Crystal & Space group & Case & Method & Density of states within about 0.2 eV of the Fermi level [states/eV per atom] & Energy relative to the unstrained cell [meV/atom] & Shear stress [GPa] \\
\hline
Mn$_5$Co & #189 & +3% shear deformation between [0001] and [11$\bar{2}$0] & DFT (PBEsol) & 1.247 & 4.560 & 4.660 \\